amorphous Ga-Zn oxide (Ga:Zn = 5:1), Ga atom (bonded to 6 O; to 5 O without the defect; 2.47 Å from the defect) at interstitial H (charge -1; as a hydroxyl; nearest metals Ga at 2.4 Å, Ga at 2.5 Å, Ga at 2.8 Å, Ga at 3.0 Å and Ga at 3.2 Å) by HSE06 on r2SCAN geometries (remark: such values missed their lab check; a learned potential made the glass; metals trap two of the electrons; includes a lasting rearrangement of the glass; the sign means little, as η is near 1) → ⁷¹Ga quadrupolar coupling constant C_Q -11.1 MHz
a-In–Ga–Zn–O with cation ratio In:Ga:Zn = 2:3:1, Ga atom (bonded to 5 O; 3.94 Å from the defect) at an O vacancy (charge 0; the missing O was bonded to 1 In, 1 Ga and 1 Zn; nearest metals In at 1.8 Å, Ga at 2.0 Å, Zn at 2.2 Å, In at 3.3 Å and In at 3.5 Å) by LAK on r2SCAN geometries (remark: such values missed their lab check; a learned potential made the glass; includes a lasting rearrangement of the glass) → ⁷¹Ga quadrupolar coupling constant C_Q -22.5 MHz
a-InGaO (In:Ga = 1:5), Ga atom (bonded to 4 O; to 5 O without the defect; 2.85 Å from the defect) at interstitial H (charge +1; as a hydroxyl; nearest metals Ga at 2.3 Å, Ga at 2.5 Å, In at 2.8 Å, Ga at 2.8 Å and In at 3.3 Å) by HSE06 on r2SCAN geometries (remark: such values missed their lab check; a learned potential made the glass; includes a lasting rearrangement of the glass) → ⁷¹Ga quadrupolar coupling constant C_Q 28.3 MHz
a-InGaO (In:Ga = 2:1), Ga atom (bonded to 4 O; 2.45 Å from the defect) at interstitial H (charge -1; as a hydroxyl; nearest metals Ga at 2.3 Å, Ga at 2.4 Å, In at 2.6 Å, In at 2.8 Å and Ga at 3.0 Å) by r2SCAN (remark: such values missed their lab check; a learned potential made the glass; it may ionize in a larger cell; metals trap two of the electrons, and in HSE06 such forms are almost never as stable as charge +1; includes a lasting rearrangement of the glass) → ⁷¹Ga quadrupolar coupling constant C_Q -14.5 MHz, quadrupolar asymmetry 0.64
a-InGaO (In:Ga = 1:1), Ga atom (bonded to 4 O; 3.19 Å from the defect) at interstitial H (charge -1; as a hydroxyl; nearest metals Ga at 2.6 Å, In at 2.6 Å, In at 2.6 Å, Ga at 3.1 Å and In at 3.2 Å) by HSE06 on r2SCAN geometries (remark: such values missed their lab check; a learned potential made the glass; it may ionize in a larger cell; metals trap two of the electrons, and in HSE06 such forms are almost never as stable as charge +1; includes a lasting rearrangement of the glass) → ⁷¹Ga quadrupolar coupling constant C_Q -21.7 MHz
a-GaZnO (Ga:Zn = 1:1), Ga atom (bonded to 4 O; 3.69 Å from the defect) at interstitial H (charge -1; as H on metal; nearest metals Zn at 1.6 Å, Zn at 1.8 Å, Ga at 2.8 Å, Zn at 2.9 Å and Zn at 2.9 Å) by HSE06 on r2SCAN geometries (remark: such values missed their lab check; a learned potential made the glass; usually not the lowest form at this charge) → ⁷¹Ga quadrupolar coupling constant C_Q -8.8 MHz
a-GaZnO (Ga:Zn = 2:1), Ga atom (bonded to 4 O at 1.79 to 1.88 Å) (the lower in coupling of 2 such), pristine structure from quench run 4 by r2SCAN (remark: such values missed their lab check; a learned potential made the glass) → ⁷¹Ga quadrupolar coupling constant C_Q -20.0 MHz, quadrupolar asymmetry 0.51
amorphous In-Ga oxide (In:Ga = 1:2), Ga atom (bonded to 5 O; 3.68 Å from the defect) at an O vacancy (charge 0; the missing O was bonded to 1 In and 2 Ga; nearest metals Ga at 1.5 Å, In at 1.5 Å, Ga at 2.5 Å, Ga at 3.3 Å and In at 3.4 Å) by r2SCAN (remark: such values missed their lab check; a learned potential made the glass) → ⁷¹Ga quadrupolar coupling constant C_Q 10.6 MHz, quadrupolar asymmetry 0.47
a-In–Ga–Zn–O with cation ratio In:Ga:Zn = 5:1:6, Ga atom (bonded to 5 O; 3.69 Å from the defect) at an O vacancy (charge 0; the missing O was bonded to 2 In and 2 Zn; nearest metals In at 1.8 Å, In at 1.9 Å, Zn at 2.0 Å, Zn at 2.6 Å and Ga at 3.7 Å) by LAK on r2SCAN geometries (remark: such values missed their lab check; a learned potential made the glass) → ⁷¹Ga quadrupolar coupling constant C_Q -10.7 MHz
a-In–Ga–Zn–O with cation ratio In:Ga:Zn = 1:4:1, Ga atom (bonded to 5 O; to 4 O without the defect; 3.86 Å from the defect) at an O vacancy holding one H (charge -1; as H on metal; the missing O was bonded to 3 Ga; nearest metals Ga at 1.5 Å, Ga at 2.1 Å, Ga at 2.4 Å, Ga at 3.7 Å and Ga at 3.8 Å) by HSE06 on r2SCAN geometries (remark: such values missed their lab check; a learned potential made the glass; metals trap two of the electrons, and in HSE06 such forms are almost never as stable as charge +1; the sign means little, as η is near 1) → ⁷¹Ga quadrupolar coupling constant C_Q -17.6 MHz
a-GaZnO (Ga:Zn = 1:2), Ga atom (bonded to 4 O; to 5 O without the defect; 2.51 Å from the defect) at an O vacancy with one H 2.8 Å away (charge -1; as H on metal; the missing O was bonded to 3 Ga; the metals nearest to the vacant site are Ga at 1.5 Å, Ga at 1.6 Å, Ga at 2.5 Å, Zn at 3.3 Å and Zn at 3.7 Å) by HSE06 on r2SCAN geometries (remark: such values missed their lab check; a learned potential made the glass; metals trap two of the electrons, and in HSE06 such forms are almost never as stable as charge +1) → ⁷¹Ga quadrupolar coupling constant C_Q -21.8 MHz
a-In–Ga–Zn–O with cation ratio In:Ga:Zn = 1:1:2, Ga atom (bonded to 4 O; 2.86 Å from the defect) at interstitial H (charge -1; as a hydroxyl; nearest metals Zn at 2.4 Å, In at 2.6 Å, In at 2.7 Å, Ga at 2.9 Å and Zn at 2.9 Å) by LAK on r2SCAN geometries (remark: such values missed their lab check; a learned potential made the glass; it may ionize in a larger cell; metals trap two of the electrons, and in HSE06 such forms are almost never as stable as charge +1; includes a lasting rearrangement of the glass) → ⁷¹Ga quadrupolar coupling constant C_Q -9.9 MHz
a-In–Ga–Zn–O with cation ratio In:Ga:Zn = 1:3:2, Ga atom (bonded to 4 O; 3.47 Å from the defect) at interstitial H (charge +1; as a hydroxyl; nearest metals Ga at 2.4 Å, Zn at 2.6 Å, In at 3.0 Å, Ga at 3.1 Å and Zn at 3.3 Å) by HSE06 on r2SCAN geometries (remark: such values missed their lab check; a learned potential made the glass; the sign means little, as η is near 1) → ⁷¹Ga quadrupolar coupling constant C_Q 12.9 MHz
a-In–Ga–Zn–O with cation ratio In:Ga:Zn = 2:1:3, Ga atom (bonded to 4 O; 3.69 Å from the defect) at an O vacancy holding two H (charge 0; as two H on metals; the missing O was bonded to 2 In and 2 Zn; nearest metals In at 2.2 Å, In at 2.2 Å, Zn at 2.4 Å, Zn at 3.1 Å and Zn at 3.1 Å) by r2SCAN (remark: such values missed their lab check; a learned potential made the glass) → ⁷¹Ga quadrupolar coupling constant C_Q 8.3 MHz, quadrupolar asymmetry 0.59
Ga₂O₃ with an amorphous structure, Ga atom (bonded to 5 O; 3.75 Å from the defect) at an O vacancy (charge +2; the missing O was bonded to 3 Ga; nearest metals Ga at 2.0 Å, Ga at 2.2 Å, Ga at 2.6 Å, Ga at 3.1 Å and Ga at 3.4 Å) by HSE06 on r2SCAN geometries (remark: such values missed their lab check; a learned potential made the glass) → ⁷¹Ga quadrupolar coupling constant C_Q -20.6 MHz
amorphous In-Ga-Zn oxide (In:Ga:Zn = 2:1:2), Ga atom (bonded to 4 O; 3.41 Å from the defect) at interstitial H (charge -1; as H on metal; nearest metals Zn at 1.6 Å, In at 1.9 Å, Ga at 3.4 Å, Zn at 3.5 Å and Zn at 3.5 Å) by r2SCAN (remark: such values missed their lab check; a learned potential made the glass; usually not the lowest form at this charge; the sign means little, as η is near 1) → ⁷¹Ga quadrupolar coupling constant C_Q 7.0 MHz, quadrupolar asymmetry 0.97